Calculated properties

## h-BN, C(N)–O(N) center, at the measured lattice, charge +1, spin 1/2, about Cs symmetry, nucleus: B with 2 N at 1.43 to 1.44 Å and 1 C at 1.51 Å, 1.51 Å from the atom with the most spin
DFT-HSE06 results
remark: in a test radical the isotropic part was over 25% off the all-electron value
A(¹¹B) principal value (smallest in magnitude): -17.2 MHz
¹¹B principal hyperfine component A2 (intermediate in magnitude): -18.0 MHz
¹¹B hyperfine tensor eigenvalue of largest magnitude: -23.0 MHz
core spin-polarisation contribution to the ¹¹B Fermi contact term: -0.05 MHz

## a-Ga2O3, O atom (bonded to 3 Ga; 1.94 Å from the defect) at an O vacancy (charge 0; the missing O was bonded to 3 Ga; nearest metals Ga at 2.1 Å, Ga at 2.1 Å, Ga at 2.3 Å, Ga at 3.0 Å and Ga at 3.2 Å)
HSE06 on r2SCAN geometries results
remark: such values missed their lab check; a learned potential made the glass
nuclear quadrupole coupling constant C_Q of ¹⁷O: 5.93 MHz